Simulation summary

CaMg2Au in Cmcm, dilute V solute by r2SCAN meta-GGA (remark: it replaces Mg; with a chemical potential of -0.05 eV for the replaced atom) → enthalpy of solution from the pure element 1.32 eV
hexagonal palladium silicide, isolated Al solute atom by r2SCAN meta-GGA (remark: it replaces Si; with a chemical potential of -1.28 eV for the replaced atom) → enthalpy of solution from the pure element -1.76 eV